Simulation summary

We ran RPBE on diffusion of Si along the Cu(111)–β-Si₃N₄(0001) coincidence boundary (matched at 9:1 surface cells, rotated by 0°, Si3N4 strained by -0.3% and -0.3%) (remark: the same calculation in r2SCAN missed its lab check; an idealized interface; may depend on the cell's width) and found that its Si interstitial(cy) migration barrier along [1̄01] is 1.35 eV and its Si interstitial(cy) migration barrier along [12̄1] is 1.35 eV. When the product complex for the gas-phase ligand-exchange reaction Ti(CH₃)₃Cl + Al(CH₃)₃ → Ti(CH₃)₄ + Al(CH₃)₂Cl (singlet) is calculated with ωB97X-D3(BJ), the separation of the aluminum and chlorine atoms between which the reaction forms a bond is 2.30 angstrom and the Al–Cl Mayer BO (bond made in the reaction) is 0.55. We ran r2SCAN meta-GGA on an aluminum–silicon defect pair (Al_Si–Si_N) in beta-silicon nitride (on the N site with 3 Si neighbours at a mean 1.74 Å, net spin 1 μB at charge -1 and 0 μB at charge -2) (remark: one charge is never the lowest (negative U); the pair isn't bound at some charges; this method missed its lab check) and found that its ε(−/2−) − Ev is 2.87 eV and its Ec − ε(−/2−) is 2.12 eV. We ran DFT (PBEsol) on the band of the C-C stretch of CH bonded to two C and Ru (the lower in wavenumber of 2 such; one mode per cell) at the reacting site before the step O-Ru(C5H5)* + HCOOH → O-Ru(O2CH)* + CpH (earlier: RuCp2 binds at O-H and loses Cp as CpH) on α-cristobalite SiO₂(101) surface with 4.9 single silanol groups per nm² (1.6 nm² cell) (remark: such values missed their lab check in r2SCAN+rVV10) and found that its harmonic wavenumber is 1106 1/cm. We ran HSE06-D3(BJ)//r2SCAN+rVV10 with a ωB97M-V cluster correction on the reaction SnH3* + H* → SnH2* + H2(g) (elimination from an adsorbed fragment; the group's H leaves with the other site's H) at the two atoms of one dimer (Ge-SnH3 and Ge-H) on otherwise H-terminated Ge(001)-(2×1) (2.56 nm² cell) (remark: not checked against measurements; the path's product lies well above the lowest) and found that its reverse reaction barrier relative to the adsorbed product state is 0.20 eV. We ran RPBE on rescaled r2SCAN geometries on the fluorine interstitial in hexagonal tungsten carbide (WC) (P6̄m2) (under 1 bar each of HF and H2, if no compound forms) (remark: not checked against measurements) and found that its base-10 logarithm of the solid solubility of fluorine at 100 °C in atoms per matrix atom is -83.0, its base-10 logarithm of the solid solubility of fluorine at 400 °C in atoms per matrix atom is -48.5 and its base-10 logarithm of the solid solubility of fluorine at 800 °C in atoms per matrix atom is -32.5. We ran HSE06 ΔSCF on r2SCAN+rVV10 geometries on a surface F atom (bonded to Hf; accepting an H bond from Br; 1.5 Å below the adsorbate-free surface's top heavy atom) beside intact adsorbed HBr on amorphous HfO2 with 6.7 F per nm² (coverage 0.84 per nm²) (remark: its lab check passed, but had no case like this; one small patch, and a learned potential made the glass; the surface is metastable, as it has a lower form; at best metastable, as a reacted form is lower; a bond of the surface opens) and found that its F 1s BE (vs. E_vac of the adsorbate-free surface, one-point calibration to experiment) is 691.40 eV. When an O atom (bonded to 1 In and 3 Ga; to 2 In and 1 Ga without the defect; 3.77 Å from the defect) at an O vacancy (charge +2; the missing O was bonded to 3 Ga; nearest metals Ga at 1.8 Å, Ga at 1.9 Å, Ga at 3.3 Å, Ga at 3.5 Å and Ga at 3.6 Å) in amorphous In-Ga mixed oxide with a molar In-to-Ga ratio of 1:5 is calculated with r2SCAN meta-GGA (remark: not checked against measurements; a learned potential made the glass; includes a lasting rearrangement of the glass; without the cell's charged background, about 0.2 eV higher per unit of positive charge; with the core hole its sign may differ), the ΔEB(O 1s, initial state) with respect to the pristine-film O average is 0.58 eV and the change in the atom's initial-state O 1s binding energy on introducing the defect is 1.17 eV. When cobalt on the titanium site in anatase (titania) (in the growth that favours it most, with chemical potentials relative to the elements of -1.77 eV for Co and -7.8 eV for Ti) is calculated with r2SCAN with HSE06 band edges (remark: not checked against measurements), the formation energy at the VBM for charge state +4 is -1.58 eV, the formation energy at the VBM for charge state +3 is -0.53 eV, the formation energy at the VBM for charge state +2 is 0.20 eV, the formation energy at the VBM for charge state +1 is 0.88 eV, the formation energy at the VBM for charge state 0 is 1.90 eV and the formation energy at the VBM for charge state -2 is 6.12 eV. When a Zn atom (bonded to 4 O; to 3 O without the defect; 3.87 Å from the defect) at an O vacancy with one H 3.8 Å away (charge -1; as H on metal; the missing O was bonded to 1 In, 1 Ga and 2 Zn; the metals nearest to the vacant site are Zn at 1.6 Å, In at 1.6 Å, Zn at 2.1 Å, Zn at 2.4 Å and Ga at 2.9 Å) in non-crystalline In–Ga–Zn oxide with [In]:[Ga]:[Zn] = 1:1:4 is calculated with LAK on r2SCAN geometries (remark: such values missed their lab check; a learned potential made the glass; it may ionize in a larger cell; metals trap two of the electrons, and in HSE06 such forms are almost never as stable as charge +1), the nuclear quadrupole coupling constant C_Q of ⁶⁷Zn is 31.8 MHz. When gallium impurity at the CSL Σ7 (213̄0)[0001] symmetric tilt boundary in close-packed hexagonal ruthenium (one solute atom per 0.61 nm²) is calculated with r2SCAN meta-GGA (remark: this method missed its lab check), the minimum segregation energy over all sites, relative to a substitutional site in bulk Ru (negative if bound) is -0.88 eV. When the product complex for the gas-phase ligand-exchange reaction In(CH₃)₂F + Al(CH₃)₃ → In(CH₃)₃ + Al(CH₃)₂F (singlet) is calculated with ωB97X-D3(BJ), the separation of the aluminum and fluorine atoms between which the reaction forms a bond is 1.78 angstrom and the Al–F Mayer BO (bond made in the reaction) is 0.70. We ran r2SCAN+rVV10 on an isolated Mo adatom on Al(111) with 25% Ti in the top layer (remark: the added element's arrangement is assumed) and found that its shortest distance to an Ti atom at the most stable adsorption site is 2.19 angstrom, its perpendicular height over the clean surface's highest atom, in the most favorable site is 1.58 angstrom and its absolute Hirshfeld spin moment of the adatom at its most stable site is 0.40 μ_B. When technetium on the aluminum site in alpha-aluminum oxide (R3̄c) (charge +1, spin 3/2, about C3 symmetry, nucleus: Tc with 6 O at 1.96 to 2.00 Å, part of the defect and with the most spin) is calculated with HSE06 hybrid DFT (remark: transition-metal guests' couplings missed their lab check; the orbital term is left out, and may be large), the principal value of A(⁹⁹Tc) smallest in magnitude is -339 MHz, the ⁹⁹Tc hyperfine A-tensor eigenvalue with the middle absolute value is -345 MHz, the largest-magnitude principal value of the ⁹⁹Tc hyperfine tensor is -345 MHz and the core-electron part of the hyperfine constant A_iso(⁹⁹Tc) is -78.8 MHz. We ran DD-PBE0 on HSE06 geometries on C on B's site next to Mg on B's site in BN (F-43m) (charge -1, spin 1/2, about C1 symmetry, nucleus: Mg with 4 N at 1.82 to 1.84 Å, part of the defect, 2.61 Å from the atom with the most spin) (remark: this charge is never the stable one) and found that its CQ(²⁵Mg) is -4.46 MHz and its spin density integrated over the atom's Voronoi cell is 0.005 electrons. We ran B2GP-PLYP-D3(BJ)//ωB97X-D3(BJ) on the gas-phase dissociation MgCp(CF3) → MgCp + CF3 (remark: not checked against measurements) and found that its bond dissociation energy at 0 K is 2.92 eV. We ran r2SCAN meta-GGA on an O atom (bonded to 2 Ga and 1 Zn; 3.49 Å from the defect) at interstitial H (charge +1; as a hydroxyl; nearest metals Ga at 2.5 Å, Zn at 2.6 Å, Ga at 2.7 Å, In at 2.7 Å and In at 2.8 Å) in non-crystalline In–Ga–Zn oxide with [In]:[Ga]:[Zn] = 1:1:2 (remark: such values missed their lab check; a learned potential made the glass; includes a lasting rearrangement of the glass) and found that its ¹⁷O quadrupolar coupling constant C_Q is 5.46 MHz and its EFG tensor asymmetry is 0.82. When Ge–N bond cleavage in GeF₃-NH₂ (a cluster model of an oxidized germanium nitride surface) by HF₂⁻ in aqueous solution (3 further explicit waters, etchant at 1 mol/L, an alternative to the lowest path found, associative path) is calculated with ωB97M-V/SMD//B3LYP-D4 (remark: this method missed its lab check; rough, as a constrained structure stands in for a saddle), the maximum Gibbs energy rise from the reactants or any minimum to a later transition state at 25 °C is 87.6 kJ mol⁻¹. When the reaction CH3NC* → CH2NC* + H* on Ni-terminated δ-Ni2Si(100) (axes b < a < c) precovered with 15.3 Si per nm² (1.05 nm² cell) is calculated with r2SCAN+rVV10//rev-vdW-DF2 (remark: the same calculation in rev-vdW-DF2 missed its lab check on clean surfaces' barriers; the barrier may be too high, as the path starts above the reactants' lowest state; the surface itself rearranges), the activation energy from the adsorbed reactant is 1.37 eV, the activation energy of the reverse reaction from the separately adsorbed products is 1.27 eV and the ΔΔE_TS (covered − clean, each vs. gas phase) is 0.76 eV. When P trapped at a vacancy of Ru in Ru2Al3 (I4/mmm) (P next to 4 Ru and 5 Al, one Al atom moved from its own site to a site of Ru) is calculated with PBEsol on rescaled r2SCAN geometries (remark: not checked against measurements), the ZPE-uncorrected E_bind(P_i–vacancy) with attraction taken as positive is 4.29 eV and the zero-point-corrected vacancy binding energy E_bind of interstitial P (ZPE from r2SCAN, positive when binding is favorable) is 4.32 eV. When SiHBr₃* → SiHBr₂* + Br* on the Mo/Si-terminated (110) surface of tetragonal MoSi₂ is calculated with RPBE//rev-vdW-DF2 (remark: it probably has a faster way to split; the saddle is mainly another motion than the bond's breaking; further bonds break past the saddle), the activation energy from the adsorbed reactant is 0.34 eV and the transition-state energy relative to the gas-phase reactant is -0.58 eV. When the reaction HfCpCl2* → HfCl2* + (Cp)* on Si-terminated HfSi(210) (axes b < c < a) is calculated with harmonic transition-state theory on RPBE//rev-vdW-DF2 (remark: DFT didn't follow the whole path), the log10 of the forward rate constant in s⁻¹ at 200 °C is -2.7, the log10 of the forward rate constant in s⁻¹ at 300 °C is 0.1, the log10 of the forward rate constant in s⁻¹ at 400 °C is 2.1 and the 300 °C reverse rate constant per site at unit coverages, log10(k/s⁻¹) is 8.2. When an extra Ni atom in hydrogenated amorphous silicon, with 10% H (charge 0, mean over cells) is calculated with r2SCAN+rVV10 on r2SCAN geometries (remark: not checked against measurements; a learned potential made the glass; a saddle is unconfirmed), the activation barrier for moving 10 Å from the ground-state site is 1.22 eV. We ran RPBE on a C dangling bond (backed by three Si) near the interface of SiO2 on the polar faces of 4H-SiC (0.8 Å into the 4H-SiC from interface 2, the C face, (000-1), of 4H-SiC against SiO2, total charge 0, reaction: C• + H2 → C-H + H) (remark: one path at one site in one model; the same calculation in HSE06 missed its lab check) and found that its reaction energy referenced to isolated reactants, with the products fully separated is 0.52 eV.